{"formula": "Mg₂CdZnS₄", "sg": "Amm2, #38", "xc": "AM05", "volume [Å³/atom]": 22.4}
{"formula": "alpha-SnS", "case": "at 3 gigapascals", "xc": "HSE06", "calculated band gap [eV]": 0.97, "measured": "SnS (Pnma) at ambient pressure: band gap = 1.06 eV (single crystal, 300 K, indirect, XPS and IPES)"}